{"formula": "Mg2Cd3S4Se", "sg": "R3m", "xc": "HSE06 hybrid DFT", "a-axis length [Å]": 4.135, "lattice constant c [Å]": 50.71}
{"formula": "Ta2RuSi2", "sg": "C2/m", "case": "Ru-site Cu, 1 out of 6", "xc": "r2SCAN meta-GGA", "a-axis length [Å]": 8.669, "cell length b [Å]": 8.663, "lattice constant c [Å]": 3.946, "average distance from the impurity site to the 4 nearest atoms [Å]": 2.423, "change in average atomic volume [%]": -0.805}
{"formula": "Pt2CoAl3", "sg": "P4/mmm", "xc": "r2SCAN meta-GGA", "a-axis length [Å]": 2.828, "lattice constant c [Å]": 9.995, "crystallographic density D_x [g cm⁻³]": 11.01, "mean NN distance [Å]": 2.566, "average distance d_avg from Co to the 8 nearest atoms [Å]": 2.459}
{"formula": "HfMoCr4", "sg": "F-43m", "xc": "r2SCAN meta-GGA", "a-axis length [Å]": 6.908}
{"formula": "HfMoN", "sg": "P4/nmm", "xc": "r2SCAN meta-GGA", "a-axis length [Å]": 3.179, "lattice constant c [Å]": 7.802, "crystallographic density D_x [g cm⁻³]": 12.15, "mean NN distance [Å]": 2.230, "minimum distance between any two atoms [Å]": 2.220}
{"formula": "GaAl2As2Sb", "sg": "P1", "case": "Ga-site Ge (next to 3 As and 1 Sb), 1 out of 4", "xc": "r2SCAN meta-GGA", "a-axis length [Å]": 4.148, "cell length b [Å]": 7.185, "lattice constant c [Å]": 10.94, "average distance from the impurity site to the 4 nearest atoms [Å]": 2.608, "change in average atomic volume [%]": 1.032}
{"formula": "In4Ga4P7As", "sg": "P1", "xc": "DFT (PBEsol)", "a-axis length [Å]": 4.020, "cell length b [Å]": 6.982, "lattice constant c [Å]": 13.92}
{"formula": "TiGeO4", "sg": "Pmc21", "xc": "DFT (PBEsol)", "a-axis length [Å]": 3.666, "cell length b [Å]": 8.571, "lattice constant c [Å]": 5.124}
{"formula": "LiNbO3-type ZnSnO3", "sg": "R3c", "case": "Sn-site Zr, 1 out of 8", "xc": "r2SCAN meta-GGA", "a-axis length [Å]": 5.274, "lattice constant c [Å]": 14.08, "average distance from the impurity site to the 6 nearest atoms [Å]": 2.100, "change in average atomic volume [%]": 0.577}
{"formula": "Ca2RuIr3Si4", "sg": "P-4m2", "case": "Fe substituting for Ru, 1 in 4", "xc": "r2SCAN meta-GGA", "a-axis length [Å]": 4.137, "lattice constant c [Å]": 9.735, "average distance from the impurity site to the 4 nearest atoms [Å]": 2.327, "change in average atomic volume [%]": -0.608}
{"formula": "K4H3F", "sg": "Pm-3m", "case": "F-site Cl, 1 out of 4", "xc": "r2SCAN meta-GGA", "a-axis length [Å]": 5.629, "average distance from the impurity site to the 6 nearest atoms [Å]": 3.021, "change in average atomic volume [%]": 5.324}
{"formula": "ZrAg2In", "sg": "P4mm", "xc": "r2SCAN meta-GGA", "a-axis length [Å]": 3.209, "lattice constant c [Å]": 7.637}
{"formula": "NbVW2", "sg": "F-43m", "case": "vanadium-site Ti, 1 out of 8", "xc": "r2SCAN meta-GGA", "a-axis length [Å]": 6.320, "average distance from the impurity site to the 8 nearest atoms [Å]": 2.766, "change in average atomic volume [%]": 0.533}
{"formula": "SiSe", "sg": "Cmc21", "xc": "r2SCAN+rVV10", "a-axis length [Å]": 3.506, "cell length b [Å]": 14.04, "lattice constant c [Å]": 3.965, "crystallographic density D_x [g cm⁻³]": 3.644, "mean NN distance [Å]": 2.302, "average distance d_avg from Se to the 2 nearest atoms [Å]": 2.302}
{"formula": "Hf4AuGeN2", "sg": "P-6m2", "case": "Au-site As, 1 out of 4", "xc": "r2SCAN meta-GGA", "a-axis length [Å]": 3.264, "lattice constant c [Å]": 13.43, "average distance from the impurity site to the 12 nearest atoms [Å]": 3.067, "change in average atomic volume [%]": -0.072}
{"formula": "stannite Cu2CdSnTe4", "case": "Te-site S, dopant: S, 25%", "xc": "r2SCAN meta-GGA", "a-axis length [Å]": 6.088, "lattice constant c [Å]": 12.00, "average distance from the impurity site to the 4 nearest atoms [Å]": 2.419, "change in average atomic volume [%]": -8.155}